Formula	Symmetry	Case	Method	Remark	Result
the reaction IrCl(CO)3* + AlCl3* → Ir(CO)3* + AlCl4* on Al/Ir-terminated IrAl(110)	-	-	rev-vdW-DF2	this method puts whole depositions too far uphill	reaction energy (each species adsorbed separately) -0.03 eV
single Ta-for-Mo substitution in a freestanding 2H-MoS<sub>2</sub> monolayer strained in plane to ε<sub>xx</sub> = ε<sub>yy</sub> = +2%	-	-	dielectric-dependent range-separated hybrid r2SCAN	such values missed their lab check	transition level above valence band (0/-1) 0.87 eV; transition level below conduction band (0/-1) 1.37 eV; transition level relative to the vacuum level (0/-1) -5.64 eV
a-TiO<sub>2</sub> with a surface OH coverage of 4.1 per nm²	-	reaction O-H* + Ru(tmm)(CO)3 → O-Ru(CO)3(tmm·H)* (Ru(tmm)(CO)3 = tricarbonyl(trimethylenemethane)ruthenium) at a full inhibitor layer of 3-hexyne (bound by hexyne + H* → C6H11*; 2.7 per nm²), supercell area 1.46 nm², p<sub>gas</sub> = 10 Pa	transition-state theory on r2SCAN+rVV10	not checked against measurements; one patch of a glass that a learned potential made; with estimated vibrations	Arrhenius activation energy of the reaction from the adsorbed state (250 °C) 1.99 eV; log10 of the prefactor of the reaction from the adsorbed state in s⁻¹ (250 °C) 12.7; log10 of the rate constant of the reaction from the adsorbed state in s⁻¹ (250 °C) -6.4; log10 of the reverse rate constant in s⁻¹ (250 °C) 3.8; log10 of the forward rate per site in s⁻¹, ignoring the reverse reaction (250 °C) -16.2
alpha-aluminium oxide	R-3c, #167	O-site C paired with O-site N, charge +1, spin 1, about C1 symmetry, nucleus: Al with 5 O at 1.85 to 2.02 Å and 1 N at 2.05 Å, 2.71 Å from the atom with the most spin	DD-PBE0 on HSE06 geometries	the ground state is unsure; the isotropic part lacks core polarization	isotropic ²⁷Al hyperfine coupling a 24.5 MHz; axial ²⁷Al hyperfine coupling b (A∥ = a + 2b) 2.41 MHz
wurtzite gallium mononitride	P6<sub>3</sub>mc, #186	Ga-site Si paired with H at an interstitial site, charge 0, Cs symmetry, local vibrational mode: the 11th highest of 11, in a phonon gap	DFT-r2SCAN	its lab check passed, but had no case like this	isotope shift of the harmonic wavenumber (³⁰Si in place of ²⁸Si at the defect's Si) -6.9 cm-1
SiBr<sub>4</sub>* dissociation to SiBr<sub>3</sub>* + Br* over the hexagonal MoSi<sub>2</sub>(10-11) surface with Si termination	-	-	r2SCAN+rVV10//rev-vdW-DF2	not checked against measurements; the surface itself rearranges	reaction energy (each species adsorbed separately) -1.24 eV
(H<sub>2</sub>)_i in low-density a-InGaZnO<sub>4</sub> (ρ = 4.75 g cm⁻³)	-	relative to H<sub>2</sub> in the gas phase, Fermi level at the CBM, averaged over positions next to voids	HISS	a learned potential made the glass; not checked against measurements	formation energy (charge 0, where H2 stays whole) -0.10 eV
clean (100) surface of silicon with p(2×2) ordering of buckled dimers	-	surface Si atom (bonded to 3 Si, and to C of the adsorbate; 0.4 Å below the adsorbate-free surface's top heavy atom) beside intact adsorbed EtCOOH, adsorption density 0.85 nm⁻²	HSE06 ΔSCF on r2SCAN+rVV10 geometries	-	core-level Si 2p3/2 binding energy (from the vacuum level of the adsorbate-free surface, calibrated to one measured line) 104.19 eV; core-level Si 2p3/2 binding-energy shift (relative to the substrate's own line) -0.11 eV
interstitial oxygen in amorphous gallium zinc oxide (Ga:Zn = 1:1)	-	at a site where it rests at charge 0 as a peroxide ion, with O bonded to Zn at 2.10 Å, Ga at 2.25 Å, Ga at 2.27 Å, Zn at 2.34 Å, and O bonded to Zn at 1.98 Å, Zn at 2.06 Å, Zn at 2.06 Å	HSE06 (relaxed in HSE06)	a learned potential made the glass; not checked against measurements, and a related check on crystals missed; one site in one model	effective correlation energy U -0.62 eV
the reaction Al(C2H5)2Br* → Al(C2H5)2* + Br* on Al-terminated γ-TiAl(110)	-	-	harmonic transition-state theory on r2SCAN+rVV10//rev-vdW-DF2	the same calculation in rev-vdW-DF2 missed its lab check on barriers; the slab's lower magnetic state isn't used; a reactant or product has no intact minimum; further bonds break past the saddle	log10 of the forward rate constant in s⁻¹ (200 °C) 11.0; log10 of the forward rate constant in s⁻¹ (300 °C) 11.3; log10 of the forward rate constant in s⁻¹ (400 °C) 11.5; log10 of the reaction probability per collision from the gas (300 °C) 0.0
CdTe	F-43m	in tension along [110], other stresses relaxed	HSE06 on r2SCAN geometries	on a coarse k-mesh that may miss the band edges	band gap (at r2SCAN's highest stress) 1.11 eV
gas-phase ion-pair formation e⁻ + InMe(OH2) → In(OH2)⁺ + CH3⁻ + e⁻	-	-	r2SCAN-D4//ωB97X-D3(BJ)	not checked against measurements	thermochemical threshold energy at 0 K 7.40 eV